Computed values

r2SCAN meta-GGA predicts that Mo6Ta [C2/m] has an interband part of Im ε(ω) at a photon energy of 0.5 eV of 38, an interband part of Im ε(ω) at a photon energy of 0.75 eV of 24, an interband part of Im ε(ω) at a photon energy of 1 eV of 28, an interband part of Im ε(ω) at a photon energy of 1.25 eV of 31, an interband part of Im ε(ω) at a photon energy of 1.5 eV of 32 and an interband part of Im ε(ω) at a photon energy of 2 eV of 28. r2SCAN meta-GGA predicts that Ca2Au2InGa3 [Cm] has an interband part of Im ε(ω) at a photon energy of 0.5 eV of 31, an interband part of Im ε(ω) at a photon energy of 0.75 eV of 39, an interband part of Im ε(ω) at a photon energy of 1 eV of 33, an interband part of Im ε(ω) at a photon energy of 1.25 eV of 30, an interband part of Im ε(ω) at a photon energy of 1.5 eV of 25 and an interband part of Im ε(ω) at a photon energy of 2 eV of 20.